Simulation summary

Formula & Space group & System & Functional & Remark & Result \\
\hline
LiAsSe₂ & C2/m, no. 12 & - & r²SCAN+D3(BJ) & doubtful: it includes the strain energy of another functional's geometry & heat of formation -0.63 eV per atom \\
hexagonal CdSe & - & biaxial ε∥ = +0.75%, (0001) plane & vdW-DF-C09 & without LO-TO splitting & ω_max(Γ) 194 cm-1 \\
VSnS4 & P2/m & - & PBE+D3(BJ) & not the ground state & lattice constant a 5.418 angstrom; unit cell dimension b 3.437 angstrom; c lattice constant 6.276 angstrom; ρ 4.234 g/cm³; mean nearest-neighbour distance 2.411 angstrom; conventional unit-cell parameter β 90.65 ° \\
Zr₃TiO₈ & C222, no. 21 & biaxial ε∥ = -0.75%, (100) plane & GGA-PBE & doubtful: it includes the strain energy of another functional's geometry & elastic strain energy 2.443 meV atom⁻¹ \\
Cd₃SeTe₂ & P3m1, no. 156 & under 6 GPa pressure & PBE+D3 & without LO-TO splitting & ω_max(Γ) 213 cm-1 \\
Zr₂MoTiSe₈ & - & sheet & HSE & doubtful: this k-mesh is coarse for a metal & work function Φ 5.42 eV \\
ZrNbTa₂Si₄ & Pmmm, no. 47 & - & GGA-PBE & doubtful: it includes the strain energy of another functional's geometry & heat of formation -0.32 eV per atom \\
Na₇LiB₄O₁₀ & P1, no. 1 & biaxial ε∥ = +2%, (001) plane & GGA-PBE & - & average electron effective mass 0.54 m_0 \\